Simulation summary

* EI fragmentation of gaseous Al(AsH3) to Al⁺ (Al(AsH3) + e⁻ → Al⁺ + AsH3 + 2e⁻): CCSD(T)//ωB97X-D3(BJ) (remark: not checked against measurements) thermochemical onset at 0 K 6.14 eV